Computed values

With DFT-r2SCAN, we obtain for CeRhSi (space group P213) a formation enthalpy of -0.99 eV atom⁻¹.
Calculations on Ba$_3$Os$_2$O$_9$ (space group R$\bar{3}$m, rhombohedral) with DFT-PBE yield a formation enthalpy of -1.93 eV atom⁻¹.
Calculations on Li$_2$Fe$_3$Ni$_9$Si$_4$P$_3$ (space group P$\bar{6}$, hexagonal) with DFT-r2SCAN yield a formation enthalpy of -0.52 eV atom⁻¹.
Calculations on ScPtZn (space group Cmcm) with DFT-r2SCAN yield a formation enthalpy of -1.01 eV atom⁻¹.
Calculations on Cu$_4$Re$_3$O$_{13}$ (space group P$\bar{4}$2m, tetragonal) with DFT-r2SCAN yield a formation enthalpy of -1.27 eV atom⁻¹.
Calculations on RbF·2H2O (space group Fmm2) with DFT-r2SCAN yield a formation enthalpy of -1.50 eV atom⁻¹.
With DFT-PBE, we obtain for UMn4P2 (space group P42/mnm) a formation enthalpy of -0.59 eV atom⁻¹.
With PBE0, we obtain for lithium carbonate (Li$_2$CO$_3$) (space group P6$_1$, hexagonal) a formation enthalpy of -1.97 eV atom⁻¹. Measurements on Li2CO3 (C2/c) find a formation enthalpy of -1215.9 kJ/mol (298 K).
With DFT-PBE, we obtain for yttrium trihydride (YH$_3$) (space group Fm$\bar{3}$m, cubic) a formation enthalpy of -0.54 eV atom⁻¹. In experiments on YH3 (hexagonal, P-3c1), the formation enthalpy is -265.7 kJ/mol (298 K).
With DFT-r2SCAN, we obtain for CaPbTeO$_6$ (space group P312, trigonal) a formation enthalpy of -1.63 eV atom⁻¹.
Calculations on Mg7Bi (space group Fm-3m) with r²SCAN+rVV10 yield a formation enthalpy of -0.04 eV atom⁻¹.
With r²SCAN+U, we obtain for Na2FeF4 (space group Pbam) a formation enthalpy of -2.80 eV atom⁻¹.
Calculations on LiBaP7 (space group Ama2) with DFT-r2SCAN yield a formation enthalpy of -0.52 eV atom⁻¹.
Calculations on silver carbonate (Ag$_2$CO$_3$) (space group C2/m, monoclinic) with optB86b-vdW yield a formation enthalpy of -0.81 eV atom⁻¹. In the lab, Ag2CO3 (P21/m) shows a formation enthalpy of -506.14 kJ/mol (298 K).
With DFT-r2SCAN, we obtain for ScPtSn (space group P-62c) a formation enthalpy of -1.08 eV atom⁻¹.
With DFT-HSE06, we obtain for AuAsO$_3$ (space group C2/m, monoclinic) a formation enthalpy of -0.73 eV atom⁻¹.